Simulation summary

Compound	Symmetry	Functional	Remark	Excess enthalpy over a mechanical mixture of Cmcm RbAuS and Cmcm RbAuSe [meV atom⁻¹]
Rb₄Au₄Se₃S	Imm2	hybrid DFT (HSE06)	doubtful: it includes the strain energy of another functional's geometry	1.272